Computed values

According to r2SCAN+rVV10, one Se atom on free-standing monolayer h-BN, four-atom hole around one B (that B and its three neighbours removed) (remark: barely checked against measurements) has a binding energy at the most stable site (relative to the free atom, positive if bound) of 4.39 eV and a ΔE vs a pristine-sheet adatom (deepest site) of -3.94 eV.

According to r2SCAN+rVV10, one Si atom on free-standing monolayer 1H-MoS2 with two S vacancies, one in each face and as close as they can be (remark: barely checked against measurements) has a binding energy at the most stable site (relative to the free atom, positive if bound) of 4.20 eV.

According to RPBE on rescaled r2SCAN geometries, the H-O pair (interstitial H and interstitial O) in Mo in Im-3m (108-site supercell, 2.54 Å apart, sharing no host neighbours, H beside 4 Mo, O beside 4 Mo) (remark: not checked against measurements) has a binding energy (positive for attraction) of 0.168 eV.

According to r2SCAN+rVV10, single Pb atom on S-deficient freestanding monolayer 1T-PtS2, one S atom removed from the top surface (remark: this method missed its lab check) has a binding energy at the most stable site, relative to the free atom (positive = bound) of 3.71 eV, a ΔE at the most stable site vs. bulk Pb of -0.61 eV and a relative energy of the deepest site (zero: adatom on pristine sheet) of -2.09 eV.

According to RPBE on rescaled r2SCAN geometries, the H-N interstitial pair in Rh in No. 225 (108-site supercell, H–N distance 4.66 Å, no shared host neighbors, H coordinated by 6 Rh and N by 6 Rh) (remark: not checked against measurements) has a binding energy (positive for attraction) of -0.012 eV.

At the RPBE on rescaled r2SCAN geometries level, the Ta-C pair (Ta on Ru's site and interstitial C) in Ru in P63/mmc (96-site supercell, 3.60 Å apart, sharing 2 host neighbours, C beside 6 Ru) (remark: not checked against measurements) shows a binding energy (positive for attraction) of 0.085 eV.

At the PBEsol on rescaled r2SCAN geometries level, the F-O pair (F off-centre on a vacant Si site and O off-centre on a vacant Ni site) in NiSi in Pnma (MnP type structure, 96-site supercell, 2.45 Å apart, on lattice sites 2.31 Å apart, sharing no host neighbours, F beside 3 Ni, O beside 2 Si) (remark: not checked against measurements; may include binding to the vacancies beside the guests; the interaction reaches far, so further shells and periodic images may matter) shows a binding energy (positive for attraction) of 0.586 eV.

According to HSE06+rVV10 on r2SCAN+rVV10 geometries, one cadmium atom on an unsupported 1T-PtSe2 monolayer with two selenium vacancies, one on each side, at the closest possible distance (remark: the same calculation in r2SCAN+rVV10 missed its lab check) has a binding energy at the most stable site, relative to the free atom (positive = bound) of 1.87 eV, a transition-state energy relative to the isolated atom, for passage through the sheet of -0.88 eV, a relative energy of the deepest site (zero: adatom on pristine sheet) of -1.62 eV and a transition-state energy for passing through the sheet, relative to an adatom on the pristine sheet of -0.63 eV.

According to RPBE on rescaled r2SCAN geometries, the Cu_Ru-O_i pair in RuAl in No. 221 (CsCl-type, 108 sites, 2.31 Å separation, no host atom shared as a neighbour, O surrounded by 2 Al and 1 Ru) (remark: not checked against measurements; the interaction reaches far, so further shells and periodic images may matter) has a binding energy (positive for attraction) of 0.135 eV.

At the HSE06+rVV10 on r2SCAN+rVV10 geometries level, single Nb atom on freestanding 1H-WSe2 monolayer with two adjacent Se vacancies in the top Se layer (remark: the same calculation in r2SCAN+rVV10 missed its lab check) shows a binding energy at the most stable site, relative to the free atom (positive = bound) of 6.11 eV and a relative energy of the deepest site (zero: adatom on pristine sheet) of -4.34 eV.

At the RPBE-D3(0) on r2SCAN+rVV10 geometries level, one S atom on free-standing monolayer h-BN with a four-atom hole (one N and its three neighbours) (remark: barely checked against measurements) shows a binding energy at the most stable site (relative to the free atom, positive if bound) of 5.21 eV.

According to PBEsol on rescaled r2SCAN geometries, the fluorine-oxygen complex with each atom occupying its own iridium vacancy in an off-centre position in Ir in No. 225 (108-site cell, pair separation 2.69 Å (lattice sites 3.85 Å apart), 2 host neighbours in common, CN(F–Ir) = 3, CN(O–Ir) = 3) (remark: the same calculation in r2SCAN missed its lab check on indium's pairs in Cu and Ag; may include binding to the vacancies beside the guests; the interaction reaches far, so further shells and periodic images may matter) has a binding energy (positive for attraction) of 0.139 eV.

At the rev-vdW-DF2 on r2SCAN+rVV10 geometries level, one O atom on free-standing graphene with a divacancy whose 4 rim atoms each carry one H (remark: barely checked against measurements; a lower state that displaces an atom of the sheet isn't counted) shows a binding energy at the most stable site (relative to the free atom, positive if bound) of 2.95 eV, an adsorption energy vs ½ O2 at the lowest-energy site of 0.11 eV and a ΔE vs a pristine-sheet adatom (deepest site) of -0.77 eV.

According to r2SCAN meta-GGA, the Ir_Cu-N_i pair in Cu in No. 225 (108-site cell, d_pair = 3.16 Å, 3 host neighbors in common, CN(N–Cu) = 6) (remark: not checked against measurements) has a binding energy (positive for attraction) of -0.144 eV.

At the r2SCAN+rVV10 level, one Sr atom on suspended single-layer 1H-MoSe2 with two adjacent Se2 double vacancies, each an empty column (remark: this method missed its lab check) shows a binding energy at the most stable site, relative to the free atom (positive = bound) of 4.37 eV, a transition-state energy relative to the isolated atom, for passage through the sheet of -3.43 eV, a ΔE at the most stable site vs. bulk Sr of -2.39 eV, an energy at the through-sheet saddle point with respect to bulk strontium of -1.45 eV, a relative energy of the deepest site (zero: adatom on pristine sheet) of -2.91 eV and a transition-state energy for passing through the sheet, relative to an adatom on the pristine sheet of -1.97 eV.

At the HSE06+rVV10 on r2SCAN+rVV10 geometries level, a lone titanium (Ti) atom on free-standing pristine monolayer 1H-MoS2, lattice stretched 4% in both in-plane directions (remark: the same calculation in r2SCAN+rVV10 missed its lab check) shows a binding energy at the most stable site, relative to the free atom (positive = bound) of 3.64 eV.